First-principles data

Crystal  Symmetry  System  Method  Remark  Result
NbMo3S4Se4  P3m1  +4.5% biaxial strain in the (0001) plane  PBE+D2  -  density of states within about 0.4 eV of the Fermi energy 0.248 states/eV per atom
CoNi3Si4  Pmc21  -  PBEsol  -  density of states within about 0.4 eV of the Fermi energy 0.301 states/eV per atom
Nb2Re2S5Se3  P3m1  -  PBE+D3(BJ)  -  density of states within about 0.4 eV of the Fermi energy 0.667 states/eV per atom; spin polarization around the Fermi energy 3.79 %
Pd5Zn5Zr2  Cm  under biaxial strain of +1.6% in the (001) plane, other dimensions fixed  PBE  -  density of states within about 0.4 eV of the Fermi energy 0.534 states/eV per atom; strain energy 6.925 meV atom⁻¹; mean biaxial stress (tension positive) 4.189 GPa
Hf3Si8TaTi4  Pm  -  PBE  doubtful: the average over energy may be far from the value at the Fermi level itself, and can even change the other way  density of states within about 0.4 eV of the Fermi energy 0.369 states/eV per atom
Ir15Al4  P4/mmm  on the lattice of Co15Al4  PBEsol  -  density of states within about 0.4 eV of the Fermi energy 0.641 states/eV per atom
MoNbS2Se2  P3m1  P3m1 ordering, 10% unlike pairs  PBE+D3(BJ)  -  density of states within about 0.4 eV of the Fermi energy 0.384 states/eV per atom; total energy with respect to the P3m1 configuration with 40% unlike-atom pairs 3.161 meV atom⁻¹
Al3C4Zr2  P6_3/mmc  -1% (11-20) biaxial strain  PBE  -  density of states within about 0.4 eV of the Fermi energy 0.112 states/eV per atom; strain energy 3.184 meV atom⁻¹; mean biaxial stress (tension positive) -4.203 GPa
N2TaV  P-6  under uniaxial strain of +1.5% in the [0001] direction  PBE  doubtful  density of states within about 0.4 eV of the Fermi energy 0.263 states/eV per atom
N6Nb5Zr  P-3m1  at the lattice parameters of Hf5ZrN6  PBEsol  -  density of states within about 0.4 eV of the Fermi energy 0.497 states/eV per atom
IrO8Ru2Ta  Imm2  pressure: 10 GPa  revPBE  -  density of states within about 0.4 eV of the Fermi energy 0.468 states/eV per atom
Co3Li2MnO8  R3m  -  PBE+U  -  density of states within about 0.4 eV of the Fermi energy 0.505 states/eV per atom; spin polarization around the Fermi energy 32.06 %; highest spin magnetic moment among all atomic sites 3.798 Bohr magnetons
S4SnW  P2/m  -  rVV10  -  density of states within about 0.4 eV of the Fermi energy 0.359 states/eV per atom
Se8Sn3Ti  Cmmm  pressure: 1 GPa  PBE  doubtful: the cells may differ in a second way, such as a distortion that only some of them made, so their differences needn't come from the stated change  density of states within about 0.4 eV of the Fermi energy 0.516 states/eV per atom
MnO4TiZn  Imma  under uniaxial strain of +0.75% in the [001] direction  PBE  -  density of states within about 0.4 eV of the Fermi energy 0.313 states/eV per atom; spin polarization around the Fermi energy 47.30 %; highest spin magnetic moment among all atomic sites 3.833 Bohr magnetons; strain energy 0.188 meV atom⁻¹; stress along the uniaxial loading direction (positive for tension) 0.878 GPa
Ga4Al2N5P  P3m1  -  LAK  -  density of states within about 0.4 eV of the Fermi energy 0.034 states/eV per atom
Ga3In5Ni4  P-43m  -  AM05  doubtful  density of states within about 0.4 eV of the Fermi energy 0.400 states/eV per atom
C2GeSi3  Cmc2_1  pressure: 4 GPa  PBE+rVV10L  doubtful  density of states within about 0.4 eV of the Fermi energy 0.211 states/eV per atom
GeIr3PdSi  Pmma  pressure: 12 GPa  PBE  -  density of states within about 0.4 eV of the Fermi energy 0.524 states/eV per atom
GaScBAs3  P63mc  on the lattice of GaAlBAs3  LDA  -  density of states within about 0.4 eV of the Fermi energy 0.487 states/eV per atom
MoReS4  P-3m1  at the lattice parameters of TaMoS4  PBE  -  density of states within about 0.4 eV of the Fermi energy 0.496 states/eV per atom
CaCo2Pb9  P6/mmm  -  LDA  -  density of states within about 0.4 eV of the Fermi energy 0.734 states/eV per atom; highest spin magnetic moment among all atomic sites 0.000 Bohr magnetons
ReS8Ti2W  Pmm2  -  r2SCAN+D3(BJ)  -  density of states within about 0.4 eV of the Fermi energy 0.358 states/eV per atom
ScTa  Pmmn  -  PBEsol  -  density of states within about 0.4 eV of the Fermi energy 1.000 states/eV per atom
CoFe3Ni4Pd4  Pmm2  +1.6% (001) biaxial strain  r²SCAN  -  density of states within about 0.4 eV of the Fermi energy 0.616 states/eV per atom; spin polarization around the Fermi energy -57.38 %; highest spin magnetic moment among all atomic sites 3.435 Bohr magnetons; strain energy 4.735 meV atom⁻¹; mean biaxial stress (tension positive) 3.542 GPa
C4Ge2Si5Sn  P3m1  under uniaxial strain of -1.5% in the [1-100] direction  vdW-DF-cx  -  density of states within about 0.4 eV of the Fermi energy 0.172 states/eV per atom
Mo3S8Ta  Imm2  under biaxial strain of -2.25% in the (010) plane, other dimensions fixed  LDA  -  density of states within about 0.4 eV of the Fermi energy 0.283 states/eV per atom
CdCu2O4Sn  P312  -  r²SCAN  -  density of states within about 0.4 eV of the Fermi energy 0.143 states/eV per atom
Li8RhO6  P63cm  -  PBE  doubtful: the k-mesh, or the interpolation on it, may be too coarse  density of states within about 0.4 eV of the Fermi energy 0.113 states/eV per atom
BiSb5Tl6  P-4m2  at the lattice parameters of In6Sb5Bi  PBEsol  doubtful  density of states within about 0.4 eV of the Fermi energy 0.186 states/eV per atom
MoN2Ru  Cmc2_1  -  PBEsol  -  density of states within about 0.4 eV of the Fermi energy 0.615 states/eV per atom
GeSi3Ti2  P2/c  -  LDA  -  density of states within about 0.4 eV of the Fermi energy 0.353 states/eV per atom